SiO$_2$/4H-SiC(1-100) interface with one nearby Si atom replaced by C, 5.6 Å into the 4H-SiC from interface 2, at a site bonded to 4 C | r²SCAN (remark: one site in one model; shallow levels aren't counted) | stable charge state across the 4H-SiC band gap: 0.00 e